formula	space group	system	method	remark	isotropic ⁹³Nb hyperfine coupling a [MHz]
monoclinic ZrO2	P2_1/c	Nb-on-Zr substitution next to F at an interstitial site, charge -2, spin 1, about C1 symmetry, nucleus: Nb with 7 O at 2.07 to 2.35 Å, part of the defect and with the most spin	PBEsol on HSE06 geometries	transition-metal guests' couplings missed their lab check; much of the isotropic part may be the PAW potential's error; the PAW potential put a test molecule's isotropic part far off; the orbital term is left out, and may be large	-115
monoclinic HfO2	P21/c	In on Hf's site next to Nb on Hf's site, charge -1, spin 1/2, about C1 symmetry, nucleus: Nb with 7 O at 1.94 to 2.27 Å, part of the defect and with the most spin	DD-PBE0 on HSE06 geometries	transition-metal guests' couplings missed their lab check; much of the isotropic part may be the PAW potential's error; the PAW potential put a test molecule's isotropic part far off; the orbital term is left out, and may be large	-242